Calculated properties

crystal, case, method, result
hexagonal gallium(III) nitride, "manganese on the gallium site neighboring beryllium on the gallium site (MnGa–BeGa), charge +1, spin 1, about Cs symmetry, nucleus: Ga with 4 N at 1.92 to 2.04 Å, 3.19 Å from the atom with the most spin, mean of 2 alike", r2SCAN on HSE06 geometries, quadrupole coupling eQVzz/h of ⁶⁹Ga 27.0 MHz; net spin on the atom (in its Voronoi cell) 0.010 electrons
monoclinic gallia, "interstitial hydrogen atom neighboring lithium on the gallium site (H_{i}–Li_{Ga}), charge 0, spin 1/2, on the Ga site with 4 O at a mean 1.84 Å, about C1 symmetry, nucleus: Ga with 4 O at 1.82 to 1.86 Å, 3.3 Å from the atom with the most spin", hybrid DFT (HSE06), quadrupole coupling eQVzz/h of ⁶⁹Ga 17.1 MHz; field-gradient asymmetry η 0.68; net spin on the atom (in its Voronoi cell) -0.002 electrons; net s spin on the atom (in its PAW sphere) -0.001 electrons; net p spin on the atom (in its PAW sphere) -0.002 electrons; net d spin on the atom (in its PAW sphere) 0.001 electrons